When the (0001) Fe3SiZr2 surface (space group P63/mmc) (top layer Zr, then 3 Fe) is calculated with r2SCAN, the WF is 2.62 eV.

We ran PBE0 on the Ca_Zr–F_i pair in monoclinic zirconium(IV) oxide (remark: Ca_Zr–F_i(-1) can rearrange into a lower defect; the host may rearrange around Ca_Zr–F_i(-1); Ca_Zr–F_i can rearrange into a lower defect) and found that its ε(3-/-) − Ev is 2.48 eV.

When a Mg_i center in corundum-type Mg4O9Ta2 (space group P-3c1) is calculated with r²SCAN with HSE06 band edges (remark: further charges may be stable), the number of unpaired electrons per defect of charge +2 is 0.00 and the number of unpaired electrons per defect of charge +1 is 1.

We ran r2SCAN on Mn as a dilute alloying solute in AlB2Fe2 (space group Cmmm) (remark: it replaces Fe) and found that its solution energy at the solubility limit is 0.09 eV, its change in volume on solute incorporation is -0.2 Å³ per solute atom and its magnetic moment of the solute atom is 1.5 Bohr magnetons.

We ran r2SCAN on a neutral Pt vacancy in ZnPt3O6 (space group Cmmm) (site 2b at 0.5 0 0, Pt-rich) and found that its defect formation energy without geometry optimisation is 1.94 eV.

When a Ga_i center in α-silver gallate (space group R-3m) (μi fixed by the host's decomposition phases) is calculated with r²SCAN with HSE06 band edges (remark: further charges may be stable), the defect formation energy E^f for a mid-gap Fermi level is 5.19 eV.

We ran r2SCAN on SrCu2O3 (space group Cmmm) and found that its net magnetization is 0.00 Bohr magnetons per atom.

We ran r²SCAN+rVV10 on the random-alloy phase of CuIn0.9Al0.1Te2 (space group I-42d) and found that its ΔHf is -0.34 eV per atom.

When the (101) surface plane of TlGaTe2 (thallium gallium ditelluride) (space group I4/mcm) (top layer Te, then TlGa, from the bulk band edges) is calculated with r²SCAN+rVV10, the E_vac − E_VBM is 4.85 eV.

When the (010) MnO8Sb2Ti surface (space group Cmmm) (top layer 2 O, then MnTiSb2O4) is calculated with r²SCAN+U, the specific surface energy is 0.62 J m-2.

When the (10-1) C6H12CaMnO12 surface (space group C2/c) (top layer H (out of 3 H), then 2 H (out of 3 H) and C, from the bulk band edges) is calculated with r²SCAN+U+rVV10, the E_vac − E_CBM is 2.07 eV.

When paired O-on-Sc and Sc-on-O antisites in cubic scandium sesquioxide (charge: 0) is calculated with r2SCAN (remark: ends as another defect, in which an exchanged atom lies far from the site that it was given), the antisite pair formation energy (nearby sites) is 15.48 eV.

When In vacancy in AgIn5Se8 (space group P-42m) (site 1b at 0.5 0.5 0.5) is calculated with r²SCAN+rVV10 with HSE06 band edges (remark: further charges may be stable), the number of unpaired electrons per defect of charge -1 is 0.00, the number of unpaired electrons per defect of charge -2 is 1 and the number of unpaired electrons per defect of charge -3 is 0.00.

When the (100) AuBaO3Sr surface (space group C2/m) (top layer 2 O, then BaSr) is calculated with r2SCAN, the specific surface energy is 0.69 J m-2.

When Ag4BaMg6 (space group P-6m2) is calculated with r2SCAN, the theoretical band gap Eg is 0.00 eV.

When the (10-11) As2O6Sr surface (space group P63/mcm) (top layer O, then O and As, from the bulk band edges) is calculated with r2SCAN, the E_vac − E_VBM is 8.18 eV.

When P on Si's site in Ag10Si4O13 (space group P-1) (site 2i at 0.07 0.97 0.25) is calculated with HSE06, the ε(0/+) − Ev is 1.58 eV and the Ec − ε(0/+) is 0.05 eV.

We ran r²SCAN with HSE06 band edges on Mg on Al's site in Al3O3N (space group R-3m) (site 3a at 0 0 0) (remark: further charges may be stable) and found that its no-phonon line energy for electron trapping by the defect in charge state 0 is 4.55 eV, its lattice relaxation energy for electron capture by the 0 charge state is 1.31 eV, its ⟨ħω⟩ (e⁻ capture, initial q = 0) is 79 meV, its lower bound to the Huang-Rhys S factor for electron capture at a centre in charge state 0 is 16.6, its classical barrier height Eb for radiationless electron capture at defect charge 0 is 2.01 eV and its peak emission energy Eem for electron capture at charge 0 (if radiative) is 3.24 eV.

When a neutral Va_O center in Bi6O8S (space group R-3) (18f site at (0.05, 0.64, 0.8), O-rich conditions) is calculated with r2SCAN, the defect formation energy without geometry optimisation is 3.62 eV and the total moment difference (final − initial) is 0.0 Bohr magnetons.

We ran r²SCAN+rVV10 on CrSbS3 (space group P21/m) and found that its dNN(Cr–S) is 2.40 Å and its dNN(Sb–S) is 2.49 Å.

We ran HSE06 on the (101) Bi2Cs2MnS5 surface (space group Pnma) (top layer S, then Mn, from the bulk band edges) and found that its E_vac − E_CBM is 2.71 eV.

We ran PBE0 on the Va_O–H_i pair in sinoite (disilicon dinitride oxide) (remark: the atom fills the vacancy) and found that its ε(-/+) − Ev is 4.14 eV.

We ran r²SCAN+rVV10 on the (001) Ga2GeTe surface (space group I-42d) (top layer a half-occupied layer of Ga, then GeTe, from the bulk band edges) and found that its E_vac − E_CBM is 3.85 eV.

We ran r²SCAN with HSE06 band edges on a S_Se center in ferroselite (iron diselenide) and found that its number of unpaired electrons per defect of charge +1 is 1 and its number of unpaired electrons per defect of charge 0 is 0.00.